1. aqueous cleavage of the Si-Cl bond of Si(OSiH3)3-Cl (a cluster model of SiO2 with leftover Cl) by water, extra explicit H2O: 3, medium: pure water, mechanism: direct with no adduct: PBE0-D3(BJ)/SMD//B3LYP-D4 (remark: this method missed its lab check) ΔG of the reactant complex vs. separated reactants (25 °C) 27.1 kJ mol⁻¹, ΔG(TS) vs. isolated reactants at 25 °C (Si–O formation, Si–Cl scission, 2 H transfers) 53.8 kJ mol⁻¹, product-complex free energy at 25 °C, referenced to the free reactants -16.7 kJ mol⁻¹
2. aqueous cleavage of the Ti-N bond of Ti(NH2)3-NHTi(NH2)3 (a cluster model of a nitrogen-rich nitride of Ti) by HCl, extra explicit H2O: 3, etchant: 1 mol/L, preassociated, pathway: direct, no adduct: LC-ωPBE-D3(BJ)/SMD//B3LYP-D4 (remark: this method missed its lab check; includes the metal's uptake of water; the metal may hold too few waters; forms with a further bridge, which can be much lower, were left out) ΔG of the reactant complex vs. separated reactants (25 °C) -317.3 kJ mol⁻¹, free-energy barrier from the separated reactants for Ti–Cl bond formation and Ti–N bond cleavage at 25 °C -261.1 kJ mol⁻¹, product-complex free energy at 25 °C, referenced to the free reactants -306.8 kJ mol⁻¹
3. rupture of the silicon–oxygen bond of the low-k organosilicate model compound Si(CH3)(OH)2-OH by the F⁻ anion in an aqueous medium, 3 additional explicit H₂O, etchant at 1 mol L⁻¹, associative reaction path: ωB97M-V/C-PCM//B3LYP-D4 (remark: this method missed its lab check) ΔG of the reactant complex vs. separated reactants (25 °C) 1.2 kJ mol⁻¹, free energy of the Si–F bond-forming transition state TS1 relative to the isolated reactants at 25 °C 54.5 kJ mol⁻¹, Gibbs free energy change for forming the intermediate adduct from the separated reactants at 25 °C 38.3 kJ mol⁻¹, G_rel of transition state 2 (H transfer and Si–O bond rupture, 25 °C, zero at the isolated reactants) 75.1 kJ mol⁻¹, product-complex free energy at 25 °C, referenced to the free reactants 23.9 kJ mol⁻¹
4. splitting of the Si(OH)3-OB(OH)2 cluster (borosilicate glass model) at its Si-O linkage by HF with H3O⁺ participation in aqueous medium, associative mechanism, 3 additional explicit waters, preformed etchant complex at 1 mol/L: ωB97M-V/C-PCM//B3LYP-D4 (remark: this method missed its lab check) ΔG of the reactant complex vs. separated reactants (25 °C) 26.3 kJ mol⁻¹, ΔG_TS1 vs. isolated reactants (Si–F bond making plus 2 H transfers, T = 25 °C) 54.6 kJ mol⁻¹, Gibbs free energy change for forming the intermediate adduct from the separated reactants at 25 °C 24.4 kJ mol⁻¹, Gibbs energy change from the separated reactants to transition state 2 (Si–O bond scission accompanied by 2 hydrogen transfers) at 25 °C 44.5 kJ mol⁻¹, product-complex free energy at 25 °C, referenced to the free reactants 14.4 kJ mol⁻¹
5. B-O bond cleavage in [BF2(OH)-OH]⁻ by HF in aqueous solution, dissociative mechanism, 3 additional explicit waters, etchant concentration 1 mol/L: PBE0-D3(BJ)/SMD//B3LYP-D4 (remark: this method missed its lab check) ΔG of the reactant complex vs. separated reactants (25 °C) 3.9 kJ mol⁻¹, ΔG of INT relative to isolated reactants at 25 °C (bond broken, vacated site empty) 54.4 kJ mol⁻¹, product-complex free energy at 25 °C, referenced to the free reactants -12.0 kJ mol⁻¹
6. the aqueous oxidation of the Si-Si bond of SiHF2-SiH3 (a cluster model of silicon) by HO2⁻, 3 further explicit waters, etchant at 1 mol/L, multistep oxidation: DLPNO-CCSD(T)/CBS//B3LYP-D4 plus ωB97M-V/SMD solvation (remark: this method missed its lab check) ΔG of the reactant complex vs. separated reactants (25 °C) 24.5 kJ mol⁻¹, ΔG of the first intermediate (adduct) vs. separated reactants at 25 °C 10.5 kJ mol⁻¹, Gibbs energy of the second transition state relative to the separated reactants (Si-O forms and Si-O breaks, 25 °C) 26.2 kJ/mol, Gibbs energy of the second intermediate relative to the separated reactants (with the bond whole, 25 °C) 10.3 kJ/mol, Gibbs energy ΔG at 25 °C of the third intermediate (an adduct) referenced to infinitely separated reactants -45.4 kJ mol⁻¹, Gibbs energy of the fourth transition state relative to the separated reactants (Si-O forms, Si-Si breaks and O-O breaks, 25 °C) -19.5 kJ/mol
7. HF2⁻ attack on a SiF3-SnH3 cluster representing SiGeSn with Si–Sn bond rupture in aqueous medium, 3 additional explicit H₂O, etchant at 1 mol L⁻¹, associative reaction path: ωB97M-V/SMD//B3LYP-D4 (remark: this method missed its lab check) ΔG of the reactant complex vs. separated reactants (25 °C) 17.3 kJ mol⁻¹, ΔG of the first intermediate (adduct) vs. separated reactants at 25 °C -11.2 kJ mol⁻¹, relative Gibbs energy of TS2 (Si-F formation and H transfer, 25 °C, separated reactants = 0) 1.2 kJ mol⁻¹, second-intermediate free energy referenced to the free reactants (adduct, 25 °C) -18.9 kJ mol⁻¹, ΔG‡ for Si-Sn bond cleavage via TS3 measured from the separated reactants at 25 °C -9.7 kJ mol⁻¹, relative Gibbs energy of IM3 at 25 °C (bond broken, new group bound to the center, separated reactants = 0) -24.2 kJ mol⁻¹
8. aqueous-phase Si-O bond-breaking reaction between the HF2⁻ anion and Si(OH)3-OH, 3 additional explicit H₂O, etchant at 1 mol L⁻¹, associative reaction path: DLPNO-CCSD(T)/CBS//B3LYP-D4 plus ωB97M-V/SMD solvation (remark: this method missed its lab check) ΔG of the reactant complex vs. separated reactants (25 °C) 8.2 kJ mol⁻¹, relative Gibbs energy of TS1 (Si-F bond forming and H transfer, 25 °C, separated reactants taken as zero) 57.1 kJ mol⁻¹, ΔG of the first intermediate (adduct) vs. separated reactants at 25 °C 26.1 kJ mol⁻¹, ΔG(separated reactants → TS2) at 25 °C with 2 H transfers in TS2 43.3 kJ mol⁻¹, second-intermediate free energy referenced to the free reactants (adduct, 25 °C) 27.9 kJ mol⁻¹, ΔG‡ for Si-O bond cleavage via TS3 measured from the separated reactants at 25 °C 29.0 kJ mol⁻¹
9. aqueous reaction Si(OSiH3)(NH2)2-NHSiH3 + H2O (Si-N bond cleavage, silicon oxynitride cluster model), pure water, 3 explicit water molecules added, via the associative pathway: LC-ωPBE-D3(BJ)/SMD//B3LYP-D4 (remark: this method missed its lab check) ΔG of the reactant complex vs. separated reactants (25 °C) 15.2 kJ mol⁻¹, free energy of the Si–O bond-forming transition state TS1 relative to the isolated reactants at 25 °C 79.4 kJ mol⁻¹, ΔG of the first intermediate (adduct) vs. separated reactants at 25 °C -14.0 kJ mol⁻¹, second-intermediate free energy referenced to the free reactants (adduct, 25 °C) 31.3 kJ mol⁻¹, Gibbs energy ΔG at 25 °C of the third intermediate (an adduct) referenced to infinitely separated reactants 4.3 kJ mol⁻¹, G(TS4) − G(separated reactants) for Si-N cleavage at 25 °C 12.6 kJ mol⁻¹
10. reaction in water of the OH⁻ anion with the silicon nitride model compound Si(NH2)F2-NHSiH3 to break the Si–N bond, 3 additional explicit H₂O, etchant at 1 mol L⁻¹, associative reaction path: LC-ωPBE-D3(BJ)/SMD//B3LYP-D4 (remark: this method missed its lab check) ΔG of the reactant complex vs. separated reactants (25 °C) 35.2 kJ mol⁻¹, relative Gibbs energy of TS1 (Si-O bond forming and H transfer, 25 °C, separated reactants taken as zero) 50.4 kJ mol⁻¹, ΔG of the first intermediate (adduct) vs. separated reactants at 25 °C -38.2 kJ mol⁻¹, relative Gibbs energy of TS2 (hydrogen transfer, 25 °C, separated reactants as zero) 7.8 kJ mol⁻¹, second-intermediate free energy referenced to the free reactants (adduct, 25 °C) 8.5 kJ mol⁻¹, Gibbs energy of the third activated complex (breaking of the Si-N bond and transfer of H) minus that of the separated reactants at 25 °C 10.5 kJ mol⁻¹
11. the aqueous cleavage of the Si-O bond of Si(CH3)3-OH (a cluster model of a low-k organosilicate) by HF with H3O⁺, 3 further explicit waters, etchant at 1 mol/L, its parts already together, direct path with no adduct: PBE0-D3(BJ)/SMD//B3LYP-D4 (remark: this method missed its lab check) ΔG of the reactant complex vs. separated reactants (25 °C) 18.4 kJ mol⁻¹, ΔG(TS) vs. isolated reactants at 25 °C (Si–F formation, Si–O scission, 3 H transfers) 61.5 kJ mol⁻¹, product-complex free energy at 25 °C, referenced to the free reactants -9.4 kJ mol⁻¹
12. the aqueous cleavage of the Ga-N bond of Ga(OH)2(H2O)-NH2 (a cluster model of GaN) by acid hydrolysis with H3O⁺, 3 further explicit waters, etchant at 1 mol/L, hydrolysis: LC-ωPBE-D3(BJ)/SMD//B3LYP-D4 (remark: this method missed its lab check; includes the metal's uptake of water; the metal may hold too few waters) ΔG of the reactant complex vs. separated reactants (25 °C) 2.3 kJ mol⁻¹, Gibbs energy of the transition state relative to the separated reactants (Ga-N breaks and H transfer, 25 °C) 48.1 kJ/mol, product-complex free energy at 25 °C, referenced to the free reactants -2.0 kJ mol⁻¹
13. Si–Si bond oxidation by H2O2 in the presence of NH3 in water (SiH2(SiH3)-SiH3 cluster model of Si), multi-step oxidation pathway, 3 extra explicit waters, 1 mol L⁻¹ pre-associated etchant: PBE0-D3(BJ)/SMD//B3LYP-D4 (remark: this method missed its lab check) ΔG of the reactant complex vs. separated reactants (25 °C) 26.8 kJ mol⁻¹, relative Gibbs energy of TS1 (Si-O bond forming and H transfer, 25 °C, separated reactants taken as zero) 65.6 kJ mol⁻¹, Gibbs free energy change for forming the intermediate adduct from the separated reactants at 25 °C 59.7 kJ mol⁻¹, Gibbs free energy of TS2 (Si–O bond formation, Si–Si and O–O bond cleavage) relative to the separated reactants at 25 °C 79.0 kJ mol⁻¹, product-complex free energy at 25 °C, referenced to the free reactants -444.4 kJ mol⁻¹
14. aqueous reaction Si(CH3)2(OH)-OSi(OH)3 + H2O (Si–O cleavage, low-k organosilicate cluster model), pure water, 3 explicit water molecules added, via the associative pathway: ωB97M-V/C-PCM//B3LYP-D4 (remark: this method missed its lab check) ΔG of the reactant complex vs. separated reactants (25 °C) 0.9 kJ mol⁻¹, ΔG of the first intermediate (adduct) vs. separated reactants at 25 °C 125.8 kJ mol⁻¹, second-intermediate free energy referenced to the free reactants (adduct, 25 °C) 107.7 kJ mol⁻¹, Gibbs energy ΔG at 25 °C of the third TS referenced to the separated reactants (Si–O bond rupture accompanied by 3 hydrogen transfers) 139.5 kJ mol⁻¹, product-complex free energy at 25 °C, referenced to the free reactants 17.0 kJ mol⁻¹
15. H2PO4⁻ attack on a Si(OH)F2-OSiH3 cluster representing SiO2 with Si–O bond rupture in aqueous medium, 3 additional explicit H₂O, etchant at 1 mol L⁻¹, associative reaction path: PBE0-D3(BJ)/SMD//B3LYP-D4 (remark: this method missed its lab check) ΔG of the reactant complex vs. separated reactants (25 °C) -0.7 kJ mol⁻¹, free energy of the Si–O bond-forming transition state TS1 relative to the isolated reactants at 25 °C 9.4 kJ mol⁻¹, Gibbs free energy change for forming the intermediate adduct from the separated reactants at 25 °C 1.4 kJ mol⁻¹, G_rel of transition state 2 (H transfer and Si–O bond rupture, 25 °C, zero at the isolated reactants) 32.3 kJ mol⁻¹, product-complex free energy at 25 °C, referenced to the free reactants 5.9 kJ mol⁻¹
16. the aqueous cleavage of the Si-N bond of Si(OH)3-NHBH2 (a cluster model of SiBN) by HF2⁻, 3 further explicit waters, etchant at 1 mol/L, associative path: ωB97M-V/SMD//B3LYP-D4 (remark: this method missed its lab check) ΔG of the reactant complex vs. separated reactants (25 °C) 7.4 kJ mol⁻¹, free energy of the Si–F bond-forming transition state TS1 relative to the isolated reactants at 25 °C 59.1 kJ mol⁻¹, ΔG of the first intermediate (adduct) vs. separated reactants at 25 °C 28.9 kJ mol⁻¹, second-intermediate free energy referenced to the free reactants (adduct, 25 °C) 63.5 kJ mol⁻¹, ΔG‡ for Si-N bond cleavage via TS3 measured from the separated reactants at 25 °C 64.1 kJ mol⁻¹, product-complex free energy at 25 °C, referenced to the free reactants -44.3 kJ mol⁻¹
17. Nb-O bond breaking by HF(aq) in Nb2O5 modeled as a NbO(OH)2-ONbO(OH)2 cluster, 3 extra explicit H2O, [etchant] = 1 M, incoming ligand coordinates to the metal first: ωB97M-V/C-PCM//B3LYP-D4 (remark: this method missed its lab check; includes the metal's uptake of water; the metal may hold too few waters; forms with a further bridge, which can be much lower, were left out) ΔG of the reactant complex vs. separated reactants (25 °C) 22.7 kJ mol⁻¹, ΔG_TS1 vs. isolated reactants (Nb–F bond making plus 2 H transfers, T = 25 °C) 26.5 kJ mol⁻¹, ΔG of the intermediate vs. separated reactants (bond intact, new ligand other than H2O on the metal, 25 °C) -68.2 kJ mol⁻¹, product-complex free energy at 25 °C, referenced to the free reactants -22.0 kJ mol⁻¹
18. attack by H2O2, with retention of its O–O bond, that ruptures the Ga–O bond of a Ga(OH)2(H2O)-OGa(OH)2(H2O) cluster representing Ga2O3 in aqueous medium, 3 extra explicit H2O, [etchant] = 1 M, incoming ligand coordinates to the metal first: r2SCAN-D4/SMD//B3LYP-D4 (remark: this method missed its lab check; includes the metal's uptake of water; the metal may hold too few waters; forms with a further bridge, which can be much lower, were left out) ΔG of the reactant complex vs. separated reactants (25 °C) -13.8 kJ mol⁻¹, ΔG(INT1) at 25 °C relative to separated reactants (scissile bond intact, incoming non-water ligand coordinated to the metal) 1.6 kJ mol⁻¹, Gibbs free energy of the second intermediate (bond intact, new non-water ligand on the metal) relative to the separated reactants at 25 °C -14.4 kJ mol⁻¹, ΔG‡ for Ga-O bond cleavage via TS3 measured from the separated reactants at 25 °C 20.3 kJ mol⁻¹, product-complex free energy at 25 °C, referenced to the free reactants 2.6 kJ mol⁻¹
19. Si nitride Si-N bond cleavage by F⁻ (Si(OH)F2-NHSiH3 cluster, water as solvent), 3 additional explicit H₂O, etchant at 1 mol L⁻¹, associative reaction path: DLPNO-CCSD(T)/CBS//B3LYP-D4 plus ωB97M-V/SMD solvation (remark: this method missed its lab check) ΔG of the reactant complex vs. separated reactants (25 °C) 18.1 kJ mol⁻¹, ΔG_TS1 vs. isolated reactants (Si–O bond making plus 2 H transfers, T = 25 °C) 55.0 kJ mol⁻¹, ΔG of the first intermediate (adduct) vs. separated reactants at 25 °C 24.0 kJ mol⁻¹, ΔG(separated reactants → TS2) at 25 °C with 2 H transfers in TS2 50.8 kJ mol⁻¹, second-intermediate free energy referenced to the free reactants (adduct, 25 °C) 10.2 kJ mol⁻¹, free energy of the Si–F bond-forming transition state TS3 relative to the isolated reactants at 25 °C 52.4 kJ mol⁻¹
20. the aqueous oxidation of the Ge-H bond of GeH(GeH3)2-H (a cluster model of germanium) by H2O2, 3 further explicit waters, etchant at 1 mol/L, one-step oxidation: DLPNO-CCSD(T)/CBS//B3LYP-D4 plus ωB97M-V/SMD solvation (remark: this method missed its lab check) ΔG of the reactant complex vs. separated reactants (25 °C) 31.6 kJ mol⁻¹, G(TS) − G(separated reactants) at 25 °C for the step that forms Ge–O and H–O, breaks Ge–H and O–O and transfers 4 H 132.1 kJ mol⁻¹, product-complex free energy at 25 °C, referenced to the free reactants -339.8 kJ mol⁻¹
21. aqueous cleavage of the Si-O bond of Si(CH3)3-OSi(OH)3 (a cluster model of a silylated oxide or low-k film) by water, extra explicit H2O: 3, medium: pure water, mechanism: direct with no adduct: ωB97M-V/C-PCM//B3LYP-D4 (remark: this method missed its lab check) ΔG of the reactant complex vs. separated reactants (25 °C) 12.7 kJ mol⁻¹, Gibbs energy of activation Δ‡G at 25 °C referenced to the separated reactants (Si–O bond making and breaking, 3 hydrogen transfers) 157.7 kJ mol⁻¹, product-complex free energy at 25 °C, referenced to the free reactants 26.4 kJ mol⁻¹
22. aqueous cleavage of the Si-O bond of SiH(OSiH3)2-OSiH3 (a cluster model of hydrogen silsesquioxane) by acid hydrolysis with H3O⁺, 3 additional explicit H₂O, etchant at 1 mol L⁻¹, associative reaction path: LC-ωPBE-D3(BJ)/SMD//B3LYP-D4 (remark: this method missed its lab check; probably too high, as the hydronium must stay beside the bond) ΔG of the reactant complex vs. separated reactants (25 °C) 49.3 kJ mol⁻¹, relative Gibbs energy of TS1 (Si-O bond forming and H transfer, 25 °C, separated reactants taken as zero) 89.2 kJ mol⁻¹, ΔG of the first intermediate (adduct) vs. separated reactants at 25 °C 76.7 kJ mol⁻¹, second-intermediate free energy referenced to the free reactants (adduct, 25 °C) 78.4 kJ mol⁻¹, G_rel of transition state 2 (H transfer and Si–O bond rupture, 25 °C, zero at the isolated reactants) 86.4 kJ mol⁻¹, product-complex free energy at 25 °C, referenced to the free reactants 57.3 kJ mol⁻¹
23. cleavage of the Si–N bond in the silicon nitride model cluster Si(NH2)2F-NHSiH3 by aqueous HF2⁻ in the presence of NH4⁺, associative mechanism, 3 additional explicit waters, preformed etchant complex at 1 mol/L: LC-ωPBE-D3(BJ)/SMD//B3LYP-D4 (remark: this method missed its lab check) ΔG of the reactant complex vs. separated reactants (25 °C) 23.1 kJ mol⁻¹, free energy of the Si–F bond-forming transition state TS1 relative to the isolated reactants at 25 °C 35.3 kJ mol⁻¹, ΔG of the first intermediate (adduct) vs. separated reactants at 25 °C -24.9 kJ mol⁻¹, relative Gibbs energy of TS2 (hydrogen transfer, 25 °C, separated reactants as zero) -13.9 kJ mol⁻¹, second-intermediate free energy referenced to the free reactants (adduct, 25 °C) -21.6 kJ mol⁻¹, free energy of the Si–F bond-forming transition state TS3 relative to the isolated reactants at 25 °C -11.6 kJ mol⁻¹
24. Si–Si bond breaking by F⁻ attack on Si(SiH3)2(OH)-SiH3 in water (cluster model for Si), 3 additional explicit H₂O, etchant at 1 mol L⁻¹, associative reaction path: ωB97M-V/SMD//B3LYP-D4 (remark: this method missed its lab check) ΔG of the reactant complex vs. separated reactants (25 °C) 19.4 kJ mol⁻¹, free energy of the Si–F bond-forming transition state TS1 relative to the isolated reactants at 25 °C 44.2 kJ mol⁻¹, Gibbs free energy change for forming the intermediate adduct from the separated reactants at 25 °C 39.0 kJ mol⁻¹, ΔG(separated reactants → TS2) at 25 °C (H transfer with Si–Si bond breaking) 67.9 kJ mol⁻¹, product-complex free energy at 25 °C, referenced to the free reactants -53.0 kJ mol⁻¹